First-principles data

amorphous In-Ga-Zn oxide (In:Ga:Zn = 1:1:4), O atom (bonded to 1 In and 3 Zn; 3.62 Å from the defect) at interstitial H (charge -1; as a hydroxyl; nearest metals Ga at 2.5 Å, Zn at 2.7 Å, In at 2.8 Å, Ga at 3.4 Å and Zn at 3.6 Å); HSE06 on r2SCAN geometries (remark: such values missed their lab check; a learned potential made the glass; metals trap two of the electrons, and in HSE06 such forms are almost never as stable as charge +1; includes a lasting rearrangement of the glass); ¹⁷O quadrupole coupling C_Q (eQV_zz/h): 2.46 MHz
amorphous In-Ga-Zn oxide (In:Ga:Zn = 5:1:6), O atom (bonded to 1 In, 1 Ga and 1 Zn at 1.81 to 2.08 Å), defect-free, quenched sample 4; r²SCAN (remark: such values missed their lab check; a learned potential made the glass); ¹⁷O quadrupole coupling C_Q (eQV_zz/h): 5.26 MHz; EFG asymmetry parameter η: 0.16
amorphous InGaZnO4 of low density (5.53 g/cm³), O atom (bonded to 2 In and 1 Zn; to 3 In and 1 Zn without the defect; 2.68 Å from the defect) at an O vacancy (charge 0; the missing O was bonded to 4 In; nearest metals In at 2.0 Å, In at 2.1 Å, In at 2.5 Å, In at 2.5 Å and Ga at 3.5 Å); HSE06 on r2SCAN geometries (remark: such values missed their lab check; a learned potential made the glass); ¹⁷O quadrupole coupling C_Q (eQV_zz/h): 4.80 MHz
amorphous indium gallium zinc oxide with an atomic ratio of In:Ga:Zn = 1:3:6, O atom (bonded to 1 In, 1 Ga and 1 Zn; 3.23 Å from the defect) at an O vacancy (charge 0; the missing O was bonded to 1 In, 2 Ga and 1 Zn; nearest metals Ga at 1.6 Å, Ga at 1.7 Å, Zn at 1.8 Å, In at 2.8 Å and Ga at 3.2 Å); LAK on r2SCAN geometries (remark: such values missed their lab check; a learned potential made the glass); ¹⁷O quadrupole coupling C_Q (eQV_zz/h): 5.47 MHz
amorphous Ga-Zn oxide (Ga:Zn = 2:1), O atom (bonded to 2 Ga and 1 Zn at 1.81 to 1.96 Å), defect-free, quenched sample 1; r2SCAN with semicore states (remark: such values missed their lab check; a learned potential made the glass); ¹⁷O quadrupole coupling C_Q (eQV_zz/h): 5.21 MHz
amorphous In-Ga-Zn oxide (In:Ga:Zn = 4:2:3), O atom (bonded to 1 In and 2 Ga; 2.89 Å from the defect) at an O vacancy holding one H (charge +1; as H on metal; the missing O was bonded to 2 In and 2 Ga; nearest metals Ga at 1.8 Å, Ga at 2.1 Å, In at 2.5 Å, In at 2.5 Å and Zn at 3.2 Å); r²SCAN (remark: such values missed their lab check; a learned potential made the glass; the sign means little, as η is near 1); ¹⁷O quadrupole coupling C_Q (eQV_zz/h): 4.13 MHz; EFG asymmetry parameter η: 0.94
amorphous indium gallium zinc oxide with an atomic ratio of In:Ga:Zn = 1:3:2, O atom (bonded to 3 Ga; 3.29 Å from the defect) at an O vacancy holding two H (charge 0; as two H on metals; the missing O was bonded to 1 In, 1 Ga and 2 Zn; nearest metals Zn at 1.7 Å, Ga at 1.9 Å, Zn at 2.3 Å, In at 2.4 Å and Zn at 3.5 Å); r²SCAN (remark: such values missed their lab check; a learned potential made the glass; the sign means little, as η is near 1); ¹⁷O quadrupole coupling C_Q (eQV_zz/h): 4.69 MHz; EFG asymmetry parameter η: 0.98
amorphous InZnO_x (In/Zn = 1/3), O atom (bonded to 3 Zn; to 4 Zn without the defect; 1.86 Å from the defect) at interstitial H (charge +1; as a hydroxyl; nearest metals Zn at 2.5 Å, Zn at 2.5 Å, Zn at 2.6 Å, Zn at 2.6 Å and Zn at 2.6 Å); r²SCAN (remark: such values missed their lab check; a learned potential made the glass; includes a lasting rearrangement of the glass; the sign means little, as η is near 1); ¹⁷O quadrupole coupling C_Q (eQV_zz/h): 3.05 MHz; EFG asymmetry parameter η: 0.94
amorphous InGaO_x (In/Ga = 1/5), O atom (bonded to 1 In and 2 Ga; to 1 In and 3 Ga without the defect; 2.72 Å from the defect) at an O vacancy (charge +2; the missing O was bonded to 2 In and 2 Ga; nearest metals Ga at 2.0 Å, In at 2.4 Å, In at 3.0 Å, Ga at 3.1 Å and In at 3.3 Å); LAK on r2SCAN geometries (remark: such values missed their lab check; a learned potential made the glass; includes a lasting rearrangement of the glass); ¹⁷O quadrupole coupling C_Q (eQV_zz/h): -4.31 MHz
amorphous Ga-Zn oxide (Ga:Zn = 1:1), O atom (of a hydroxyl; neighbours Ga at 1.85 Å (which has 4 O), Ga at 1.88 Å (4 O); H at 1.028 Å; 1.03 Å from the defect) at interstitial H (charge +1; as a hydroxyl; nearest metals Ga at 2.4 Å, Ga at 2.5 Å, Ga at 2.5 Å, Zn at 2.6 Å and Zn at 2.7 Å); LAK on r2SCAN geometries (remark: such values missed their lab check; a learned potential made the glass); ¹⁷O quadrupole coupling C_Q (eQV_zz/h): 6.26 MHz; EFG asymmetry parameter η: 0.34
amorphous InZnO_x (In/Zn = 1/1), O atom (bonded to 3 In and 1 Zn; 2.04 Å from the defect) at interstitial H (charge -1; as a hydroxyl; nearest metals In at 2.6 Å, In at 2.6 Å, Zn at 2.7 Å, In at 2.7 Å and Zn at 2.7 Å); LAK on r2SCAN geometries (remark: such values missed their lab check; a learned potential made the glass; the structure isn't a minimum in HSE06; it may ionize in a larger cell; metals trap two of the electrons, and in HSE06 such forms are almost never as stable as charge +1; includes a lasting rearrangement of the glass); ¹⁷O quadrupole coupling C_Q (eQV_zz/h): 4.14 MHz
amorphous indium gallium zinc oxide with an atomic ratio of In:Ga:Zn = 3:2:1, O atom (bonded to 1 In, 1 Ga and 1 Zn; 3.17 Å from the defect) at an O vacancy holding two H (charge +2; as one H on metal and a hydroxyl; the missing O was bonded to 2 In and 1 Zn; nearest metals In at 1.9 Å, Zn at 2.3 Å, In at 2.6 Å, Ga at 2.9 Å and Ga at 3.3 Å); HSE06 on r2SCAN geometries (remark: such values missed their lab check; a learned potential made the glass); ¹⁷O quadrupole coupling C_Q (eQV_zz/h): -5.45 MHz
amorphous Ga-Zn oxide (Ga:Zn = 5:1), O atom (bonded to 3 Ga and 1 Zn; 3.56 Å from the defect) at interstitial H (charge +1; as a hydroxyl; nearest metals Ga at 2.4 Å, Zn at 2.4 Å, Ga at 2.6 Å, Ga at 3.1 Å and Ga at 3.2 Å); r²SCAN (remark: such values missed their lab check; a learned potential made the glass); ¹⁷O quadrupole coupling C_Q (eQV_zz/h): 3.81 MHz; EFG asymmetry parameter η: 0.42
amorphous GaZnO_x (Ga/Zn = 1/5), O atom (bonded to 1 Ga and 3 Zn; 3.20 Å from the defect) at interstitial H (charge -1; as H on metal; nearest metals Zn at 1.6 Å, Zn at 1.8 Å, Zn at 2.6 Å, Ga at 2.9 Å and Zn at 3.2 Å); LAK on r2SCAN geometries (remark: such values missed their lab check; a learned potential made the glass; usually not the lowest form at this charge); ¹⁷O quadrupole coupling C_Q (eQV_zz/h): 2.31 MHz
amorphous In2O3, O atom (bonded to 3 In; 2.33 Å from the defect) at interstitial H (charge +1; as a hydroxyl; nearest metals In at 2.7 Å, In at 2.7 Å, In at 2.7 Å, In at 2.8 Å and In at 2.9 Å); HSE06 on r2SCAN geometries (remark: such values missed their lab check; a learned potential made the glass); ¹⁷O quadrupole coupling C_Q (eQV_zz/h): 5.43 MHz
am-Ga$_2$O$_3$, O atom (bonded to 3 Ga at 1.86 to 1.93 Å), no defects, quench #2; r²SCAN (remark: such values missed their lab check; a learned potential made the glass); ¹⁷O quadrupole coupling C_Q (eQV_zz/h): 5.90 MHz; EFG asymmetry parameter η: 0.62
amorphous indium gallium zinc oxide with an atomic ratio of In:Ga:Zn = 5:1:3, O atom (bonded to 1 In, 1 Ga and 1 Zn; 3.90 Å from the defect) at an O vacancy (charge +2; the missing O was bonded to 3 In; nearest metals In at 2.1 Å, In at 2.4 Å, In at 2.5 Å, Ga at 3.1 Å and Zn at 3.5 Å); r²SCAN (remark: such values missed their lab check; a learned potential made the glass); ¹⁷O quadrupole coupling C_Q (eQV_zz/h): 5.79 MHz; EFG asymmetry parameter η: 0.32
amorphous GaZnO_x (Ga/Zn = 1/2), O atom (bonded to 2 Ga and 1 Zn; 3.09 Å from the defect) at an O vacancy holding one H (charge -1; as H on metal; the missing O was bonded to 2 Ga and 1 Zn; nearest metals Zn at 1.6 Å, Ga at 1.8 Å, Zn at 3.0 Å, Ga at 3.2 Å and Zn at 3.3 Å); HSE06 on r2SCAN geometries (remark: such values missed their lab check; a learned potential made the glass; metals trap two of the electrons, and in HSE06 such forms are almost never as stable as charge +1); ¹⁷O quadrupole coupling C_Q (eQV_zz/h): 4.51 MHz
amorphous indium gallium zinc oxide with an atomic ratio of In:Ga:Zn = 2:1:3, O atom (bonded to 3 In; to 3 In and 1 Zn without the defect; 3.31 Å from the defect) at an O vacancy holding one H (charge -1; as H on metal; the missing O was bonded to 1 In and 2 Zn; nearest metals Zn at 1.9 Å, Zn at 2.2 Å, In at 2.4 Å, In at 2.8 Å and Zn at 3.1 Å); LAK on r2SCAN geometries (remark: such values missed their lab check; a learned potential made the glass; it may ionize in a larger cell; metals trap two of the electrons, and in HSE06 such forms are almost never as stable as charge +1); ¹⁷O quadrupole coupling C_Q (eQV_zz/h): 4.29 MHz
amorphous indium gallium zinc oxide with an atomic ratio of In:Ga:Zn = 1:4:1, O atom (bonded to 1 In and 2 Ga; to 1 In and 3 Ga without the defect; 3.30 Å from the defect) at interstitial H (charge +1; as a hydroxyl; nearest metals Ga at 2.5 Å, Ga at 2.5 Å, Ga at 2.7 Å, Ga at 2.7 Å and Ga at 2.8 Å); HSE06 on r2SCAN geometries (remark: such values missed their lab check; a learned potential made the glass); ¹⁷O quadrupole coupling C_Q (eQV_zz/h): 3.83 MHz
amorphous In-Zn oxide (In:Zn = 5:1), O atom (bonded to 4 In; 3.51 Å from the defect) at an O vacancy (charge +2; the missing O was bonded to 4 In; nearest metals In at 2.1 Å, In at 2.2 Å, In at 2.4 Å, In at 2.8 Å and In at 3.6 Å); r²SCAN (remark: such values missed their lab check; a learned potential made the glass); ¹⁷O quadrupole coupling C_Q (eQV_zz/h): 2.44 MHz; EFG asymmetry parameter η: 0.69
amorphous indium gallium zinc oxide with an atomic ratio of In:Ga:Zn = 1:2:1, O atom (bonded to 1 In, 2 Ga and 1 Zn; 2.35 Å from the defect) at an O vacancy holding two H (charge 0; as two H on metals; the missing O was bonded to 1 Ga and 3 Zn; nearest metals Zn at 1.7 Å, Zn at 1.9 Å, Zn at 1.9 Å, Ga at 2.4 Å and In at 3.5 Å); r²SCAN (remark: such values missed their lab check; a learned potential made the glass; includes a lasting rearrangement of the glass); ¹⁷O quadrupole coupling C_Q (eQV_zz/h): -3.15 MHz; EFG asymmetry parameter η: 0.75
amorphous indium gallium zinc oxide with an atomic ratio of In:Ga:Zn = 10:1:1, O atom (bonded to 2 In, 1 Ga and 1 Zn; 3.35 Å from the defect) at interstitial H (charge -1; as a hydroxyl; nearest metals In at 2.5 Å, In at 2.8 Å, In at 2.8 Å, Ga at 2.8 Å and Zn at 2.9 Å); r²SCAN (remark: such values missed their lab check; a learned potential made the glass; it may ionize in a larger cell; metals trap two of the electrons, and in HSE06 such forms are almost never as stable as charge +1; includes a lasting rearrangement of the glass); ¹⁷O quadrupole coupling C_Q (eQV_zz/h): 1.99 MHz; EFG asymmetry parameter η: 0.44
amorphous indium gallium zinc oxide with an atomic ratio of In:Ga:Zn = 3:1:1, O atom (bonded to 2 In and 2 Zn at 2.00 to 2.30 Å), no defects, quench #2; r²SCAN (remark: such values missed their lab check; a learned potential made the glass; the sign means little, as η is near 1); ¹⁷O quadrupole coupling C_Q (eQV_zz/h): 2.02 MHz; EFG asymmetry parameter η: 0.90
amorphous In-Ga oxide (In:Ga = 3:1), O atom (bonded to 4 In; to 3 In without the defect; 2.70 Å from the defect) at interstitial H (charge -1; as H on metal; nearest metals In at 1.8 Å, In at 2.2 Å, In at 2.5 Å, In at 3.0 Å and In at 3.1 Å); r²SCAN (remark: such values missed their lab check; a learned potential made the glass; usually not the lowest form at this charge); ¹⁷O quadrupole coupling C_Q (eQV_zz/h): -2.41 MHz; EFG asymmetry parameter η: 0.49
amorphous In-Ga-Zn oxide (In:Ga:Zn = 1:1:2), O atom (bonded to 1 Ga and 2 Zn; to 1 In, 1 Ga and 2 Zn without the defect; 3.31 Å from the defect) at an O vacancy (charge 0; the missing O was bonded to 1 In, 1 Ga and 2 Zn; nearest metals Zn at 1.6 Å, Zn at 1.7 Å, In at 2.1 Å, Ga at 2.9 Å and Ga at 3.7 Å); HSE06 on r2SCAN geometries (remark: such values missed their lab check; a learned potential made the glass; includes a lasting rearrangement of the glass); ¹⁷O quadrupole coupling C_Q (eQV_zz/h): 4.33 MHz
amorphous In-Ga-Zn oxide (In:Ga:Zn = 3:1:2), O atom (bonded to 1 In, 1 Ga and 1 Zn; 3.65 Å from the defect) at interstitial H (charge -1; as a hydroxyl; nearest metals Zn at 2.3 Å, Ga at 2.4 Å, Zn at 2.7 Å, In at 2.8 Å and Ga at 2.8 Å); LAK on r2SCAN geometries (remark: such values missed their lab check; a learned potential made the glass; it may ionize in a larger cell; metals trap two of the electrons, and in HSE06 such forms are almost never as stable as charge +1; includes a lasting rearrangement of the glass; the sign means little, as η is near 1); ¹⁷O quadrupole coupling C_Q (eQV_zz/h): -3.29 MHz
amorphous InZnO_x (In/Zn = 2/1), O atom (bonded to 4 In at 2.13 to 2.26 Å), no defects, quench #2; HSE06 on r2SCAN geometries (remark: such values missed their lab check; a learned potential made the glass); ¹⁷O quadrupole coupling C_Q (eQV_zz/h): 4.34 MHz
amorphous In-Ga-Zn oxide (In:Ga:Zn = 2:1:1), O atom (bonded to 2 In, 1 Ga and 1 Zn; 3.97 Å from the defect) at an O vacancy holding one H (charge -1; as H on metal; the missing O was bonded to 1 In and 2 Ga; nearest metals Ga at 1.9 Å, In at 2.0 Å, Ga at 2.7 Å, Zn at 3.1 Å and Zn at 3.3 Å); HSE06 on r2SCAN geometries (remark: such values missed their lab check; a learned potential made the glass; it may ionize in a larger cell; metals trap two of the electrons, and in HSE06 such forms are almost never as stable as charge +1); ¹⁷O quadrupole coupling C_Q (eQV_zz/h): 1.80 MHz
amorphous In-Zn oxide (In:Zn = 1:5), O atom (bonded to 4 Zn; 2.56 Å from the defect) at an O vacancy holding one H (charge -1; as H on metal; the missing O was bonded to 4 Zn; nearest metals Zn at 1.8 Å, Zn at 1.9 Å, Zn at 2.1 Å, Zn at 2.7 Å and Zn at 3.1 Å); r²SCAN (remark: such values missed their lab check; a learned potential made the glass; it may ionize in a larger cell; metals trap two of the electrons, and in HSE06 such forms are almost never as stable as charge +1); ¹⁷O quadrupole coupling C_Q (eQV_zz/h): -1.71 MHz; EFG asymmetry parameter η: 0.88